Computed values

Within PET-OMat-S (machine-learned potential), Mn2NiAuSb2 (space group R3m) is found to have a modulus of rigidity (Hill average) of 28.65 GPa, a Young's modulus (Voigt–Reuss–Hill average) of 77.59 GPa, a C11 of 125.1 GPa, a C12 of 69.07 GPa, a C13 of 67.17 GPa and a C33 of 141.8 GPa.